Calculated properties

tetragonal Sr₃CuFe₂O₆ in P4/mmm, No. 123, point defect V_Sr[0] (site 2 of 2), 48-atom cell, from the pure elements / DFT (r2SCAN) (remark: doubtful: it includes the strain energy of another functional's geometry) / defect formation energy 5.17 eV
TiNbCN in R3m, neutral Nb vacancy, 28-atom cell, from the pure elements / optB86b-vdW (remark: doubtful: it includes the strain energy of another functional's geometry) / defect formation energy 3.61 eV
LiNbO3-type MnTiO₃, point defect V_Mn[0], 40-atom cell, from the pure elements / RPBE (remark: doubtful: it includes the strain energy of another functional's geometry) / defect formation energy 1.70 eV
cassiterite (SnO₂), point defect V_Sn[0], 24-atom cell, Sn-rich / DFT (r2SCAN) (remark: doubtful: it includes the strain energy of another functional's geometry) / defect formation energy 13.14 eV
trigonal TiSiC₂ in P3m1, No. 156, point defect V_Si[0] (site 2 of 2), under -1.5% of biaxial strain in the (0001) plane (on the ordered crystal's own axes), 32-atom cell, from the pure elements / DFT (PBEsol) (remark: doubtful: the cell, or its vacuum, may be too small for this result) / defect formation energy 6.20 eV
trigonal Ga₅AlSb₆ in P3m1, No. 156, point defect Alᵢ[0], 36-atom cell, from the pure elements / DFT-LDA (remark: doubtful: it includes the strain energy of another functional's geometry) / defect formation energy 1.79 eV
C15 NbCr₂, point defect V_Nb[0], 24-atom cell, Cr-rich / PET-OMat-S (machine-learned potential) / defect formation energy 3.97 eV
orthorhombic CoNiGeSi in Pmn2₁, No. 31, point defect Si_Ge[0], 32-atom cell, from the pure elements / DFT (PBEsol) / defect formation energy -0.54 eV
trigonal Mg₄SeTe₃ in P3m1, No. 156, point defect V_Mg[0] (site 3 of 4), under -1% of biaxial strain in the (0001) plane (on the ordered crystal's own axes), 32-atom cell, from the pure elements / DFT (r2SCAN) (remark: doubtful: it includes the strain energy of another functional's geometry) / defect formation energy 5.02 eV
hexagonal ScInO₃ in P6₃/mmc, No. 194, point defect V_Sc[0], 30-atom cell, from the pure elements / SevenNet-0+D3(BJ) (machine-learned potential) / defect formation energy 14.00 eV
trigonal In₃GaTeSe₃ in P3m1, No. 156, point defect Gaᵢ[0], 32-atom cell, from the pure elements / PET-OMat-S+D3(BJ) (machine-learned potential) / defect formation energy 0.77 eV
trigonal In₃SbBi₂ in P3m1, No. 156, point defect Bi_Sb[0], 24-atom cell, from the pure elements / DFT (PBEsol) / defect formation energy 0.24 eV
rhombohedral LiGaAsI in R3m, No. 160, point defect I_Li[0], 28-atom cell, from the pure elements / DFT (PBE) / defect formation energy 1.71 eV
AlCl₃, neutral antisite Al on the Cl sublattice in a sheet, 32-atom host supercell, Al-rich regime / DFT-LDA (remark: doubtful: it includes the strain energy of another functional's geometry) / defect formation energy 3.10 eV
beta-MoB₂ in R3̄m, No. 166, point defect Nᵢ[0], 24-atom cell, Mo-rich / DFT (PBEsol) (remark: doubtful: it includes the strain energy of another functional's geometry) / defect formation energy 2.52 eV
monoclinic TiSi₂O₆ in C2, No. 5, point defect V_O[0] (site 3 of 3), 36-atom cell, from the pure elements / RPBE (remark: doubtful: it includes the strain energy of another functional's geometry) / defect formation energy 5.21 eV